[SevenNet-l3i5 (machine-learned potential)] InBiS2 (C2/m), at 4 GPa (remark: doubtful): atomic volume = 24.7 Å³ per atom
[vdW-DF2] Zr2NbCo2 (Immm): E_f = -0.25 eV atom⁻¹
[AM05] Zn₂SnSe₄ (No. 111) (remark: doubtful: the gap is so narrow that the bands may be inverted): effective mass of electrons = 0.08 m_e
[LDA] MoAlO₄ (No. 65), with the lattice vectors of MoInO₄: maximum site-projected spin moment = 0.805 μ_B